{"compound": "La,H-codoped polar orthorhombic ZrO2 (Pca2₁) with La on 3.12% of cation sites and H on 1.56% of anion sites", "system": "stress-free, one quasi-random Zr31LaO63H cell, uniform polarization reversal with the polar and spacer layers swapping roles", "method": "r2SCAN+rVV10", "remark": "not checked against measurements", "switching barrier Eb [meV per formula unit]": 49.1, "energy offset of the reversed-polarization state from the starting state, without dopant migration [meV per formula unit]": 14.8, "switched charge density along c divided by two (Ps) [μC/cm²]": 51.7}
{"compound": "amorphous mixed oxide of indium, gallium and zinc in the atomic proportions 1:4:1", "system": "O atom (bonded to 2 Ga and 1 Zn; 3.53 Å from the defect) at an O vacancy holding two H (charge +2; as one H on metal and a hydroxyl; the missing O was bonded to 3 Ga and 1 Zn; nearest metals Ga at 1.8 Å, Ga at 2.0 Å, Ga at 2.4 Å, Zn at 2.7 Å and Ga at 3.5 Å)", "method": "r2SCAN", "remark": "not checked against measurements; a learned potential made the glass; without the cell's charged background, about 0.2 eV higher per unit of positive charge; with the core hole its sign may differ", "O 1s binding energy shift in the initial-state approximation, relative to the O mean in the pristine film [eV]": 0.03, "initial-state O 1s core-level shift (CLS) from the same atom's binding energy in the pristine structure [eV]": 0.08}
{"compound": "GaN(0001), with three Cl for every four top Ga atoms", "system": "recoil ejection of Ga from the surface, kick along the outward normal to the Ga atom, which has 3 Ga-N and 2 Ga-Cl bonds to the surface and lies 2.12 Å below the highest atom, 1.05 nm² cell at 0 K", "method": "r2SCAN+rVV10 on r2SCAN geometries", "remark": "not checked against measurements", "energy to remove a neutral Ga atom to infinity without relaxation [eV]": 10.37}
{"compound": "indium zinc oxide (amorphous, 1 In per 3 Zn)", "system": "Zn atom (bonded to 4 O and 1 H; to 5 O without the defect; 2.04 Å from the defect) at an O vacancy holding one H (charge +1; as H on metal; the missing O was bonded to 1 In and 3 Zn; nearest metals Zn at 1.7 Å, Zn at 2.2 Å, In at 2.2 Å, Zn at 2.5 Å and Zn at 3.2 Å)", "method": "LAK on r2SCAN geometries", "remark": "such values missed their lab check; a learned potential made the glass", "nuclear quadrupole coupling constant C_Q of ⁶⁷Zn [MHz]": -9.5}
{"compound": "third transition state in the aqueous cleavage of the Ge-O bond of Ge(OH)3-OSiH3 (a cluster model of SiGe's oxide) by oxalic acid", "system": "3 further explicit waters, etchant at 1 mol/L, associative path; at this point: Ge-O forms and 3 H transfers", "method": "B3LYP-D4/C-PCM", "d(Ge–O) for the bond to the leaving group [angstrom]": 1.801, "unsigned wavenumber of the imaginary mode [cm^-1]": 507, "germanium–oxygen separation along the forming bond [angstrom]": 2.315, "bond angle between the attacking and departing groups [°]": 170}
{"compound": "AlN", "system": "Zn–Mg defect pair (Zn_{Al}–Mg_{Al}), in its lowest form at each charge", "method": "DD-r2SCAN", "remark": "not checked against measurements", "relaxation volume ΔV_rel of the -1 charge state, Fermi energy at the valence band edge [Å3]": 8.7, "charge-state -1 relaxation volume, Fermi level pinned to the conduction band edge [Å3]": 1.7, "rate of change of the formation energy with equibiaxial tensile strain in (001), charge -1, Fermi level at the top of the valence band [meV/%]": -352, "rate of change of the formation energy with uniaxial-stress tensile strain along [100], q = -1, Fermi energy at the valence band edge, lowest value over orientations [meV/%]": -129, "max ∂E_form/∂ε for [100] uniaxial stress, tension positive, maximum taken over orientations, charge state q = -1, εF = VBM [meV/%]": -124}
{"compound": "H-containing O vacancy near the Al2O3 interface with the 4H-SiC(0001) face", "system": "0.8 Å into the amorphous Al2O3 from interface 1, the Si face, (0001), of 4H-SiC against Al2O3", "method": "TASK", "remark": "one site in one model; one charge is only metastable; the glass itself may hold the carrier; the passivant doesn't stay bonded at the defect; the same calculation in HSE06 missed its lab check", "defect level (+3/+1) above EV of 4H-SiC [eV]": -0.36}
{"compound": "dried amorphous SiO2, with strained, exposed Si and 1.4 free OH per nm²", "system": "surface O atom (bonded to H and Si, and to Al of the adsorbate; level with the adsorbate-free surface's top heavy atom) beside intact adsorbed AlEt3, coverage 0.69 per nm²", "method": "HSE06 ΔSCF on r2SCAN+rVV10 geometries", "remark": "its lab check passed, but had no case like this; one small patch, and a learned potential made the glass; the surface is metastable, as it has a lower form; at best metastable, as a reacted form is lower", "O 1s core-level binding energy (CLBE, from the surface's pre-adsorption vacuum level, aligned to one measured peak) [eV]": 539.57, "O 1s binding energy shift relative to the substrate peak [eV]": 1.41}